Ga3AlSeTe5 in Cm, (010) surface, 4.1 Å film
functional: DFT-r2SCAN
VBM depth below vacuum: 5.7 eV

TeTi3 in Pm-3n, no. 223
functional: r2SCAN+SOC
DOS near EF (about ±0.4 eV): 1.280 states/eV per atom

AuNi3Zn2 in P4/mmm, no. 123
functional: DFT-r2SCAN
atomic volume: 12 Å^3/atom

Ca2CuGa4Pt3 in P-4m2, no. 115, Na_Ca defect, 1 in 8
functional: r2SCAN+SOC
remark: doubtful: it includes the strain energy of another functional's geometry
ΔE_sub: 1.5 eV